Computed values

1. Sb4STe5 (space group Cm), sheet, 1 layer: r2SCAN+D3(BJ) calculated direct band gap 0.975 eV